hydroxylated α-Al2O3(0001) with a bridging OH density of 15.3 nm⁻², band of the O-H stretch of hydrogen-bonded OH bonded to two Al (mixed with the O-H stretch of weakly hydrogen-bonded OH bonded to two Al; one mode per cell) at the reacting site after the step O-H* + SiH2Cl2 → O-SiH2Cl* + HCl, 1.4 nm² per periodic cell by r2SCAN+rVV10 (remark: such values missed their lab check in r2SCAN+rVV10; the product may have lower forms) => harmonic wavenumber 3791 cm-1, harmonic wavenumber with D in place of H 2760 cm-1
low-density a-InGaZnO4 (ρ = 4.75 g/cm³), hydroxyl's O at interstitial H (charge +1) by LAK ΔSCF on r2SCAN geometries (remark: a learned potential made the glass; without the cell's charged background, about 0.2 eV higher per unit of positive charge; some sites aren't minima in HSE06; some sites include a lasting rearrangement of the glass) => core-level O 1s binding-energy shift (relative to its element's mean in the defect-free film, mean over 33 sites) 1.83 eV, core-level O 1s binding-energy shift (relative to its element's mean in the defect-free film, lowest of 33 sites) 1.04 eV, core-level O 1s binding-energy shift (relative to its element's mean in the defect-free film, highest of 33 sites) 2.44 eV
Al4Sb3As in P-43m, C on the Sb site, chemically ordered alloy, elemental reservoirs (Δμ_i = 0 for all species) by r2SCAN+rVV10 with HSE06 band edges (remark: not checked against measurements) => formation energy with Fermi level in mid gap 1.58 eV, most stable charge with Fermi level in mid gap -1 e
monoclinic ZrO2, Li on the Zr site, charge -2, spin 1/2, about C1 symmetry, nucleus: Zr with 7 O at 2.05 to 2.25 Å, 2.23 Å from the atom with the most spin by DD-PBE0 on HSE06 geometries (remark: this charge is never the stable one; the isotropic part lacks core polarization) => axial ⁹¹Zr hyperfine coupling b (A∥ = a + 2b) 0.52 MHz
ZrSiO4 in I41/amd, N on the O site complexed with N on the O site, charge -1, spin 1/2, about C1 symmetry, nucleus: Zr with 7 O at 2.12 to 2.35 Å and 1 N at 2.19 Å, 4.77 Å from the atom with the most spin by DD-PBE0 on HSE06 geometries (remark: this charge is never the stable one; the isotropic part lacks core polarization) => axial ⁹¹Zr hyperfine coupling b (A∥ = a + 2b) -1.98 MHz
free-standing HfO2 slab (parent phase: monoclinic P21/c, orientation: (-111), cation layers: 6), 2×1 in-plane supercell, bare slab, 2 Y replacing Hf plus 1 O vacancy in a 87 Å² cell, dopants in the topmost cation layer by LDA on r2SCAN+rVV10 geometries (remark: the same calculation in r2SCAN+rVV10 missed its lab check) => segregation energy from the film's middle (negative if favorable) -1.263 eV per Y
reaction Sc(MeCp)3* → Sc(MeCp)2* + (MeCp)* on Al/Sc-terminated Al3Sc(111) precovered with 15.3 Al per nm², slab cell with a surface area of 2.03 nm² by optB88-vdW//rev-vdW-DF2 (remark: the same calculation in rev-vdW-DF2 missed its lab check on clean surfaces' barriers; the surface itself rearranges; the barrier may be too high, as the path starts above the reactants' lowest state; only an estimate, as no saddle converged) => activation barrier from the adsorbed reactant 1.27 eV
amorphous multicomponent oxide with In, Ga and Zn cations in a mole ratio of 1:1:2, Zn atom (bonded to 4 O; 2.86 Å from the defect) at interstitial H (charge -1; as a hydroxyl; nearest metals Zn at 2.4 Å, In at 2.6 Å, In at 2.7 Å, Ga at 2.9 Å and Zn at 2.9 Å) by r2SCAN meta-GGA (remark: such values missed their lab check; a learned potential made the glass; it may ionize in a larger cell; metals trap two of the electrons, and in HSE06 such forms are almost never as stable as charge +1; includes a lasting rearrangement of the glass) => quadrupole coupling C_Q of ⁶⁷Zn 23.1 MHz, field-gradient asymmetry η 0.45
amorphous multicomponent oxide with In, Ga and Zn cations in a mole ratio of 2:1:3, O atom (bonded to 3 In and 2 Zn; to 3 In and 1 Zn without the defect; 3.14 Å from the defect) at an O vacancy (charge +2; the missing O was bonded to 2 In and 2 Zn; nearest metals Zn at 1.8 Å, In at 2.6 Å, Zn at 2.6 Å, In at 2.7 Å and In at 3.4 Å) by r2SCAN meta-GGA (remark: not checked against measurements; a learned potential made the glass; includes a lasting rearrangement of the glass; without the cell's charged background, about 0.2 eV higher per unit of positive charge; with the core hole its sign may differ) => initial-state O 1s binding-energy shift (relative to its element's mean in the defect-free film) -0.53 eV, initial-state O 1s binding-energy shift (relative to the same atom without the defect) -0.37 eV
(2×1)-reconstructed Si(100) surface with one Si–OH and one Si–H per dimer, all Si–OH on the same side of the row, Ti atom (in C4H12O4Ti; bonded to 4 O, and to O of the surface) of reacted Ti(OMe)4 (turned into C4H13O5Ti (with OH from the slab, on Si)), surface coverage 0.85 nm⁻² by HSE06 ΔSCF on r2SCAN+rVV10 geometries (remark: its lab check passed, but had no case like this; the surface is metastable, as it has a lower form; its calibration, in a metal, may not carry over; other products may be lower; less sure, as electrons probably drifted into a level that the hole pulls down; less sure for a transition metal in a compound) => core-level Ti 2p3/2 binding energy (from the vacuum level of the adsorbate-free surface, calibrated to one measured line) 461.79 eV
Ni(PF3)4* → Ni(PF3)3* + PF3* over NiAl(110) terminated by Al and Ni, CH3 precoverage 2.4 nm⁻², slab cell with a surface area of 1.64 nm² by r2SCAN+rVV10//rev-vdW-DF2 (remark: the same calculation in rev-vdW-DF2 missed its lab check on clean surfaces' barriers) => activation barrier from the adsorbed reactant 1.47 eV, energy of the transition state relative to the gas-phase reactant 0.83 eV, energy of the transition state less that on the clean surface, both relative to the gas -0.18 eV
a single Al adatom on Co(0001) under 1.5% of biaxial tension by RPBE => distance to the nearest Co atom (at its lowest site) 2.42 Å, height above the clean surface's outermost atom (at its lowest site) 1.91 Å, Bader charge (at its lowest site) 0.80 e, magnitude of its Hirshfeld spin moment (at its lowest site) 0.04 μB, energy in the hcp hollow less that in the fcc hollow 0.029 eV
Ni in Fm-3m, Mg migration by the vacancy mechanism, path: the lowest for long-range travel, on Ni's site, paired with a vacancy of Ni by RPBE => migration barrier 1.12 eV
amorphous multicomponent oxide with In, Ga and Zn cations in a mole ratio of 3:1:2, In atom (bonded to 6 O; 3.58 Å from the defect) at interstitial H (charge +1; as a hydroxyl; nearest metals Ga at 2.3 Å, In at 2.7 Å, In at 2.7 Å, In at 2.9 Å and In at 2.9 Å) by r2SCAN meta-GGA (remark: such values missed their lab check, which had only other elements; a learned potential made the glass; includes a lasting rearrangement of the glass) => quadrupole coupling C_Q of ¹¹⁵In -115 MHz, field-gradient asymmetry η 0.87
a-Sc2O3, one Kr atom, at one cell's bottleneck, in a ring of 5 Sc and 5 O atoms, centred 0.7 Å from the nearest atom of the undisturbed glass, closest contact Kr to Sc 2.52 Å, at the transition state by r2SCAN+rVV10 (remark: a learned potential made the glass; bonds of the glass change; counted from a lower form of the glass; one of the path's saddles is unconfirmed, so the barrier may be too low; a lower path may be missing) => harmonic wavenumber of the guest with the glass held still (highest mode) 240 cm-1, harmonic wavenumber of the guest with the glass held still (2nd highest mode) 180 cm-1
GaN(10-10), with one F on each top Ga and one H on each top N, after replacing 1.0 N per nm² by 3 F each, 0.99 nm² cell by r2SCAN+rVV10 (remark: a rebuilt layer, which a real surface needn't reach) => mean Bader charge (added F bonded to 1 Ga) -0.73 e, mean F-Ga bond length (added F bonded to 1 Ga) 1.754 Å
substrate-free GeO2 film (tetragonal rutile, P42/mnm) with (101) orientation and 6 layers of cations, 2 by 1 cell, each surface having taken up 5 HF for every 46 Å² by r2SCAN+rVV10 (remark: not checked against measurements; some molecules are loosely bound and turn easily; sensitive to the arrangement of H) => mean bond length of F bound to 1 cation (at the face with the lower vacuum level) 1.76 Å, mean Bader charge of F bound to 1 cation (at the face with the lower vacuum level) -0.73 e, mean bond length of F bound to 2 cations (at the face with the lower vacuum level) 1.92 Å, mean Bader charge of F bound to 2 cations (at the face with the lower vacuum level) -0.74 e, mean bond length of O bound to 3 cations (at the face with the lower vacuum level) 1.88 Å, mean Bader charge of O bound to 3 cations (at the face with the lower vacuum level) -1.30 e
the reaction Ru(acac)2(CO)2* → Ru(acac)2(CO)* + CO* on Ru(10-15) precovered with 5.9 Si per nm², 1.69 nm² cell, acac: acetylacetonate by RPBE//rev-vdW-DF2 (remark: the reactant is unbound in this method, so this means little) => activation barrier from the adsorbed reactant 0.00 eV
surface step CHCCCHCCHO* + O* → CHCCCHCCO* + OH* on the (100) face of iridium by harmonic transition-state theory on rev-vdW-DF2 (remark: this method missed its lab check on barriers; close to its periodic image, so may depend on the cell's size) => log10 of the forward rate constant in s⁻¹ (200 °C, per site at unit coverages) -1.6, log10 of the forward rate constant in s⁻¹ (300 °C, per site at unit coverages) 1.1, log10 of the forward rate constant in s⁻¹ (400 °C, per site at unit coverages) 3.1, log10 of the backward rate constant in s⁻¹ (300 °C, per site at unit coverages) -0.8
free-standing (001) slab of antipolar orthorhombic (Pbca) ZrO2 with 6 cation layers, bare surfaces, (hkl) referred to 10.1 × 5.3 × 5.1 Å, 1 Ti-for-Zr substitution per 53 Å² cell, dopants in the middle layers by LDA on r2SCAN+rVV10 geometries (remark: not checked against measurements) => solution energy (taking up rutile TiO2 and giving off monoclinic ZrO2) 0.514 eV per Ti, magnitude of the change on doping in the vacuum-level step 0.03 eV
gaseous Ru(CH3CH(CH3)O)Cl3 by ωB97X-D3(BJ) => dipole moment 5.42 D
β-phase Si3N4 (0001) surface with areal densities of 6.0 NH2/nm² and 6.0 NH/nm², band of the wag of NH2 bonded to Hf and Si (the 3rd highest in wavenumber of 3 such; one mode per cell) at the reacting site before the step N-H* + N-HfCl3* → (N)2HfCl2* + HCl (earlier: HfCl4 binds at N-H and loses Cl as HCl), 1.5 nm² per periodic cell by r2SCAN+rVV10 (remark: such values missed their lab check in r2SCAN+rVV10; less sure, as it couples to atoms that were held) => harmonic wavenumber 741 cm-1, harmonic wavenumber with D in place of H 565 cm-1
AlN, Li on the Al site complexed with Sc on the Al site, charge -2, atom: N with 2 Al at 1.80 Å, 1 Sc at 1.96 Å and 1 Li at 2.05 Å, 2.0 Å from the defect by HSE06 ΔSCF on r2SCAN geometries (remark: such values missed their lab check) => core-level N 1s binding-energy shift (relative to the perfect crystal) -2.37 eV
net deposition reaction MoCl5 (g) + 39⁄4 SiH2I2 (g) -> MoSi2 (s) + 5⁄4 SiCl4 (g) + 13⁄2 SiHI3 (g) + 13⁄2 H2 (g) by ωB97M(2) with measured sublimation enthalpies and rev-vdW-DF2's formation energy of the solid (remark: the same calculation in ωB97M-V missed its lab check) => reaction enthalpy at 298 K -6.39 eV